Computed values

P migration in the +1 charge state along Si⁴⁺-O-Si⁴⁺ in amorphous SiO2 (model A, across site 5, Si-O-Si angle 125°) by r2SCAN (VASP, relaxed, arrangements: 3) -> formation energy ΔE_f w.r.t. the atom in c-Si and a host carrying the same net charge -0.67 eV
F diffusion hop via Si⁰–Si³⁺–O at the SiO2/Si(111) interface (q = -1, model A, entry 45, d(Si–Si) = 2.36 Å, ∠Si–O–Si = 141°) by PET-MAD (a learned potential) -> formation energy ΔE_f w.r.t. the atom in c-Si and a host carrying the same net charge -1.12 eV, ΔE of the hop -0.200 eV
silicon migration across the 135° Si⁴⁺–O–Si⁴⁺ bridge (no. 30) in model F of SiO2 glass with total charge +1 by HSE06 -> formation energy ΔE_f w.r.t. the atom in c-Si and a host carrying the same net charge -0.89 eV
B migration along the Si⁰-Si¹⁺-O pathway at the Si(001)/SiO2 interface (model B, entry 66: Si-Si bond length 2.44 Å, Si-O-Si bond angle 167°) in charge state +1 by HSE06 -> formation energy ΔE_f w.r.t. the atom in c-Si and a host carrying the same net charge 1.14 eV, ΔE of the hop -1.68 eV, activation energy for migration 1.01 eV
Ga hopping along Si²⁺-CH2(for O)-Si³⁺ at a thick Si(001)/SiO2 interface, model F (across 10: Si-O-Si 134°) at -0.1% strain with charge +1 by HSE06 -> formation energy ΔE_f w.r.t. the atom in c-Si and a host carrying the same net charge 2.62 eV
Ga hopping along O-Si⁴⁺-O at a Si(110)/SiO2 interface, model E (around 12: Si-O-Si 134° and 132°) with charge +1 by HSE06 -> formation energy ΔE_f w.r.t. the atom in c-Si and a host carrying the same net charge 1.66 eV